Computed values

zinc-blende ZnSe, chlorine in an interstitial position, chemical potentials referenced to the elemental phases
functional: r²SCAN with HSE06 band edges
remark: a lower state may be missing; not checked against measurements
formation energy with Fermi level in mid gap: 1.76 eV
most stable charge with Fermi level in mid gap: 1 e

P-doped silica glass (PSG, atomic P/Si = 1/8, Si₃₂P₄O₇₄ supercell), reaction Si-O + H2O → Si-OH + H-O of one molecule with one Si-O bond, one scissile bond of 1.63 Å selected for a low-lying transition state, with 4 O around the target Si and 2 Si around the leaving O, whose other bond is at 126° to it
functional: r²SCAN+rVV10
remark: not checked against measurements; the glass is a bond-switching model
energy of the molecule beside the bond before it reacts (relative to the free gas and the empty glass): -0.41 eV

N₂H₄* + O* → NH₂NH* + OH* on Ru(0001) predosed to 5.9 O per nm², slab cell with a surface area of 1.02 nm²
functional: RPBE//rev-vdW-DF2
remark: not checked against measurements
reaction energy (each species adsorbed separately): 0.02 eV

HF/GaAs(110) (2.2 molecules nm⁻² adsorbed on the clean surface), removal of one surface atom as GaF(g), 1.35 nm² slab cell
functional: rev-vdW-DF2//r²SCAN+rVV10
remark: not checked against measurements; an upper bound
removal energy (at the easiest site found, with any ligands taken from the surface): 2.02 eV

anatase TiO2 with 1 Nd for Ti and 1 F for O in 8 formula units, lowest arrangement found, stress-free, space group Cm, the ideal anatase cell's axes a ≤ b
functional: DFT-PBEsol
remark: not checked against measurements; includes local shifts around the defects
mean polar displacement of Ti along a: 0.027 Å
mean polar displacement of Ti along b: 0.000 Å
mean polar displacement of Ti along c: 0.063 Å

acac/Ni(111), 1.32 nm² cell, acac: acetylacetonate
functional: rev-vdW-DF2
remark: not checked against measurements
mean formation energy per adsorbate (0.8 per nm², against CH4(g), H2O(g) and H2(g)): 4.17 eV
mean formation energy per adsorbate (1.5 per nm², against CH4(g), H2O(g) and H2(g)): 4.22 eV
mean formation energy per adsorbate (2.3 per nm², against CH4(g), H2O(g) and H2(g)): 4.33 eV
mean formation energy per adsorbate (3.0 per nm², against CH4(g), H2O(g) and H2(g)): 4.58 eV
mean formation energy per adsorbate (3.8 per nm², against CH4(g), H2O(g) and H2(g)): 4.87 eV
mean formation energy per adsorbate (4.5 per nm², against CH4(g), H2O(g) and H2(g)): 5.14 eV

dissociative electron ionisation of an isolated InH(OH₂) molecule giving neutral In(OH₂), H⁺ and 2 outgoing electrons
functional: r²SCAN-D4//ωB97X-D3(BJ)
remark: not checked against measurements
thermochemical threshold energy at 0 K: 16.17 eV

clean MgO(100), surface O atom (bonded to 4 Mg, and to Si of the adsorbate; 0.5 Å above the adsorbate-free surface's top heavy atom) beside intact adsorbed SiH2Cl2, adsorbed at an areal density of 0.71/nm²
functional: r²SCAN+rVV10
remark: a bond of the surface opens
shortest bond length O-Mg: 2.27 Å
longest bond length O-Mg: 2.28 Å
bond length O-Si (to the adsorbate): 1.68 Å

clean Si(001)-(2×1) with a top layer of Ge, reaction Al (second layer) + Ge (top layer) → Al (top layer) + Ge (second layer) (direct exchange between the top two layers; the two bonded atoms swap places directly, with no adatom or vacancy to help), in-plane supercell area 2.36 nm²
functional: r²SCAN+rVV10
remark: not checked against measurements
activation barrier (from an intermediate): 1.20 eV
reverse barrier: 1.51 eV

Al-doped HfO2/SiO2 on Si(001), model's 4 O atoms bonded to one Hf and one Si in the amorphous SiO2 on the channel's lower face in a stack
functional: PBEsol on HSE06 geometries
remark: atoms' shifts narrowly missed their lab check; one small model of the interface; includes this model's interface dipole
mean initial-state O 1s binding-energy shift (relative to the mean line inside the amorphous SiO2 on the channel's upper face): -0.27 eV
lowest initial-state O 1s binding-energy shift (relative to the mean line inside the amorphous SiO2 on the channel's upper face): -0.41 eV
highest initial-state O 1s binding-energy shift (relative to the mean line inside the amorphous SiO2 on the channel's upper face): -0.13 eV

isolated slab with 6 metal-atom layers built from bulk P21/c HfO₂ in the (001) orientation, 1 HCl adsorbed on each surface per 26 Å² cell
functional: r²SCAN+rVV10
remark: not checked against measurements
mean bond length of O bound to 4 cations (at the surface): 2.19 Å
mean Bader charge of O bound to 4 cations (at the surface): -1.35 e
mean bond length of OH bound to 2 cations (at the surface): 2.13 Å
mean Bader charge of OH bound to 2 cations (at the surface): -0.66 e

methylated a-SiO₂ representing SiOCH, with surface densities of 2.8 nm⁻² for Si-CH₃ and 1.4 nm⁻² for OH, reaction [C4H10O3Si]H* + RuO4 → [C4H10O3Si]RuO3(OH)* at a full inhibitor layer of butyltrihydroxysilane (bound by Si(nBu)(OH)3 → SiC4H11O3* + H*; 2.8 per nm²), less one molecule per cell,, 10 Pa gas pressure, 1.45 nm² cell
functional: transition-state theory on r²SCAN+rVV10
remark: not checked against measurements; an unconfirmed saddle; one patch of a glass that a learned potential made; the product can fall back, so it assumes a further step that takes 1 s; the slab may have a lower form; with estimated vibrations
log10 of the net rate per site in s⁻¹, ignoring competing reactions (150 °C): -17.2
log10 of the net rate per site in s⁻¹, ignoring competing reactions (250 °C): -16.4
log10 of the net rate per site in s⁻¹, ignoring competing reactions (350 °C): -15.8